Calculated properties

Within r2SCAN+rVV10, DySI (Pmmn) (for T = 600 K) is found to have a lattice thermal conductivity of 1.0 W/(m K), an isotopically pure lattice thermal conductivity of 1.0 W/(m K), a lattice thermal conductivity in 100 nm grains of 0.87 W/(m K), a lattice thermal diffusivity of 0.84 mm²/s, an isochoric heat capacity of 1.21 MJ/(m³ K) and a heat capacity weighted anharmonic linewidth percent of frequency of 5.1.
Ba2MgGa2P4 (C2/m) (for T = 300 K) was studied in DFT-r2SCAN, where its median speed (heat carriers along the best direction) equals 1.8 km/s and its median lifetime (heat carriers along the best direction) equals 4.6 ps.